When a Si dangling bond with mixed back-bonding (two O, one Si) near SiO2-covered Si(111) (1.4 Å into the amorphous SiO2 from interface 1, total charge 0, reaction: Si-H + H′2 → Si-H′ + HH′) is calculated with HSE06 (remark: one path at one site in one model; this method missed its lab check), the initial-state energy relative to the isolated neutral passivated site and gas-phase H2 is 0.19 eV, the energy of the activated complex (ref. charge-neutral passivated site alone and free H2) is 2.23 eV and the E_FS relative to isolated neutral passivated site + H2(g) is 0.19 eV.